Task: estimate the LDA result for Sr2HfPbO6 (space group Amm2).
Answer: electron band mass 0.26 m_e